When monoclinic In$_{2}$Cu$_{2}$MgS$_{5}$ (space group Cm) is calculated with HLE16, the hole effective mass m$_{h}$* harmonically averaged over directions is 0.947 m_e.

When a 2D sheet of 2H-WS$_{2}$ (space group P6$_{3}$/mmc) (3 layers) is calculated with r²SCAN+D3(BJ), the hole effective mass m$_{h}$* harmonically averaged over directions is 0.736 m_e.

We ran r²SCAN on monoclinic Ag$_{3}$NaFr$_{4}$S$_{4}$ (space group C2/m) and found that its hole effective mass m$_{h}$* harmonically averaged over directions is 1.239 m_e and its E$_{mix}$ (ref. FrAgS and FrNaS, both Cmcm) is -1.470 meV atom⁻¹.

When monoclinic As$_{4}$O$_{2}$Se$_{3}$S (space group Cm) is calculated with r²SCAN+D3(BJ), the hole effective mass m$_{h}$* harmonically averaged over directions is 0.660 m_e.

When trigonal ZrHf$_{2}$S$_{3}$Se$_{3}$ (space group P31m) is calculated with rev-vdW-DF2, the hole effective mass m$_{h}$* harmonically averaged over directions is 0.298 m_e.

When ZrSnSSe3 (space group Pm) is calculated with rev-vdW-DF2, the hole effective mass m$_{h}$* harmonically averaged over directions is 0.418 m_e.

When ZrTeS4 (space group P2/m) is calculated with rVV10 (remark: doubtful), the hole effective mass m$_{h}$* harmonically averaged over directions is 0.215 m_e.

We ran LDA+U on rhombohedral CoAuS$_{2}$ (space group R-3m) (remark: doubtful: the gap is so narrow that the bands may be inverted) and found that its hole effective mass m$_{h}$* harmonically averaged over directions is 0.677 m_e.

When monoclinic Zr$_{2}$ThO$_{6}$ (space group C2/m) is calculated with r²SCAN (remark: doubtful), the hole effective mass m$_{h}$* harmonically averaged over directions is 1.286 m_e.

When tetragonal CuKCsBrCl$_{6}$ (space group I-4m2) is calculated with TM (remark: doubtful), the hole effective mass m$_{h}$* harmonically averaged over directions is 0.487 m_e.

When orthorhombic SnCuScS$_{3}$ (space group Cmc2$_{1}$) is calculated with PBEsol, the hole effective mass m$_{h}$* harmonically averaged over directions is 0.719 m_e, the arithmetic mean of the Voigt and Reuss shear moduli is 34.62 GPa, the Young's modulus (Voigt–Reuss–Hill average) is 80.13 GPa, the isotropic Poisson ratio (VRH) is 0.157 and the polycrystalline longitudinal sound velocity is 4.270 km s⁻¹.

We ran rev-vdW-DF2 on PbSn3SeS3 (space group Cm) and found that its hole effective mass m$_{h}$* harmonically averaged over directions is 0.173 m_e and its E$_{mix}$ (ref. PbSn$_{3}$S$_{4}$ and PbSn$_{3}$Se$_{4}$, both Pm) is 4.358 meV atom⁻¹.

We ran r²SCAN+D3(BJ) on rhombohedral Ba$_{3}$SiS$_{2}$O$_{3}$ (space group R3m) (remark: doubtful) and found that its hole effective mass m$_{h}$* harmonically averaged over directions is 0.833 m_e.

We ran r²SCAN on triclinic Zr$_{3}$Y$_{4}$O$_{12}$ (space group P-1) and found that its hole effective mass m$_{h}$* harmonically averaged over directions is 1.972 m_e.

We ran MS2 on monoclinic HfCu$_{2}$S$_{3}$ (space group P2$_{1}$/m) and found that its hole effective mass m$_{h}$* harmonically averaged over directions is 0.558 m_e.

We ran vdW-DF-cx on LaSc2AlO6 (space group R3) (remark: doubtful) and found that its hole effective mass m$_{h}$* harmonically averaged over directions is 2.019 m_e.

We ran PBEsol on tetragonal SnHfSr$_{2}$O$_{6}$ (space group I4/m) (remark: doubtful) and found that its hole effective mass m$_{h}$* harmonically averaged over directions is 2.078 m_e.

We ran MGGAC on a 2D sheet of monoclinic ordered HfS$_{1.5}$Se$_{0.5}$ (space group Pm) (2 layers) and found that its hole effective mass m$_{h}$* harmonically averaged over directions is 0.276 m_e.

We ran LDA on tetragonal MgBa$_{2}$S$_{2}$I$_{2}$ (space group I4/mmm) and found that its hole effective mass m$_{h}$* harmonically averaged over directions is 0.842 m_e.

When monoclinic CuLaSrTe$_{3}$ (space group P2$_{1}$/m) is calculated with r²SCAN-L (remark: doubtful), the hole effective mass m$_{h}$* harmonically averaged over directions is 0.817 m_e.

When monoclinic Ba$_{2}$H$_{2}$Br$_{3}$Cl (space group Pm) is calculated with PBEsol, the hole effective mass m$_{h}$* harmonically averaged over directions is 1.024 m_e, the arithmetic mean of the Voigt and Reuss shear moduli is 10.44 GPa, the Young's modulus (Voigt–Reuss–Hill average) is 28.01 GPa, the highest zone-center phonon frequency of the computed cell is 4113 1/cm, the E$_{mix}$ (ref. BaHBr$_{2}$ and BaHCl$_{2}$, both P2/m) is 6.960 meV atom⁻¹ and the isotropic Poisson ratio (VRH) is 0.341.

We ran vdW-DF on cubic RhAgRb$_{2}$Cl$_{6}$ (space group Fm-3m) and found that its hole effective mass m$_{h}$* harmonically averaged over directions is 2.709 m_e.

We ran rev-vdW-DF2 on a 2D sheet of triclinic Sn$_{3}$Se$_{2}$S$_{4}$ (space group P-1) (2 layers) (remark: doubtful) and found that its hole effective mass m$_{h}$* harmonically averaged over directions is 0.464 m_e.

We ran SCAN+rVV10 on triclinic PtPd$_{3}$K$_{4}$Rb$_{2}$Cs$_{2}$Te$_{8}$ (space group P1) and found that its hole effective mass m$_{h}$* harmonically averaged over directions is 0.614 m_e.